Computed values

According to PBEsol, Sn<sub>3</sub>SeTe<sub>2</sub> [No. 164] (biaxial ε<sub>∥</sub> = -0.75%, (0001) plane) has a wavenumber of the lowest-lying optical phonon at the Brillouin zone centre (negative if imaginary) of 34.32 cm-1.